BN (F-43m), interstitial B, charge +1, atom: B with 4 N at 1.55 to 1.63 Å, 2.7 Å from the defect | PBEsol ΔSCF on r2SCAN geometries (remark: such values missed their lab check, which had only other elements) | binding-energy shift of the B 1s photoemission peak from its position in the defect-free material 0.87 eV
a-Si₃N₄ with an areal density of 4.3 per nm² for NH₂ and 4.3 per nm² for NH, reaction ZrCp(NMe2)3 → ZrC11H23N3* (in which the surface's N-Si bond parts; ZrCp(NMe2)3 = (cyclopentadienyl)tris(dimethylamido)zirconium), 1.16 nm² supercell | rev-vdW-DF2//r2SCAN+rVV10 (remark: not checked against measurements; its edge-sharing tetrahedra may be unusually reactive; one patch of a glass that a learned potential made; other bonds change too; the slab has a lower form) | reaction energy from the separated reactants to the adsorbed products, with the surface annealed -1.32 eV
gas-phase reaction Zr(NHMe)(NMe2)3 → ZrH(NMe2)3 + HN=CH2 | PBE0-D3(BJ) (remark: not checked against measurements) | molar enthalpy of reaction, Δ_rH_m, at 298 K 207.6 kJ/mol | ΔS_rxn at 298 K and 1 bar 143 J/(mol K)
clean AlN(101̄0), C atom (in C3H7O; bonded to 3 H and C; C-C 1.54 Å) of reacted iPrOH (split into C3H7O (on Al) and H (on N)), θ = 1.08 nm⁻² | PBEsol ΔSCF on r2SCAN+rVV10 geometries (remark: not checked against measurements; other products may be lower) | core-level C 1s binding-energy shift (relative to C bonded to 3 H and C in gaseous iPrOH) -0.98 eV
reaction MoO2(acac)2* → MoO2(CH3C(O)CHC(CH2)O)(acac)* + H* on Mo(321), acac: acetylacetonate | harmonic transition-state theory on rev-vdW-DF2 (remark: this method missed its lab check on barriers) | 200 °C forward rate constant, log10(k/s⁻¹) 12.2 | 300 °C forward rate constant, log10(k/s⁻¹) 12.3 | 400 °C forward rate constant, log10(k/s⁻¹) 12.4 | log10 of the site-normalized backward rate constant in s⁻¹ at unit coverages, 300 °C -3.7 | log10 of the reaction probability per gas-surface collision at 300 °C 0.0
amorphous SiO₂ surface bearing 4.1 OH groups per nm², reaction PhSH → SPh* + H* (by S-H scission, opening one of the surface's Si-O bonds; PhSH = benzenethiol), 1.45 nm² supercell | rev-vdW-DF2//r2SCAN+rVV10 (remark: not checked against measurements; one patch of a glass that a learned potential made; the slab has a lower form) | energy change of reaction from isolated reactants to adsorbed products 0.23 eV
amorphous multicomponent oxide with In, Ga and Zn cations in a mole ratio of 1:3:2, O atom (neighbours Ga at 1.81 Å (which has 4 O), Ga at 1.82 Å (3 O), Zn at 1.99 Å (5 O); 2.82 Å from the defect) at an O vacancy (charge +1; the missing O was bonded to 2 Ga and 1 Zn; nearest metals Ga at 1.8 Å, Ga at 1.9 Å, Zn at 2.7 Å, Ga at 3.5 Å and Zn at 3.6 Å) | HSE06 on r2SCAN geometries (remark: a learned potential made the glass; this form is never the stable one in HSE06) | integrated s spin density within the atom's PAW sphere 0.004 electrons | p contribution to the atom's net spin in its projector augmented-wave (PAW) sphere 0.059 electrons
gas-phase reaction Zr(OMe)4(PMe3) → Zr(OMe)4 + PMe3 | a collision-limit estimate on CCSD(T)//PBE0-D3(BJ) (remark: not checked against measurements) | log10 of an upper bound on the high-pressure rate constant in s⁻¹ at 200 °C 12.4